Calculations on Y$_3$Mg$_3$Ag$_2$Al (space group P$\bar{6}$2m) with DFT-r2SCAN yield a resistivity times mean free path along worst axis of 23.5 ×10⁻¹⁶ Ω m².
Calculations on BaRh6Ga12 (space group R-3m) with DFT-r2SCAN yield a resistivity times mean free path along worst axis of 29.1 ×10⁻¹⁶ Ω m².
Calculations on DyIrIn (space group P$\bar{6}$2m) with DFT-r2SCAN yield a resistivity times mean free path along worst axis of 30.3 ×10⁻¹⁶ Ω m².
Calculations on Ag$_8$Al$_3$ (space group C2/m) with DFT-r2SCAN yield a resistivity times mean free path along worst axis of 11.5 ×10⁻¹⁶ Ω m².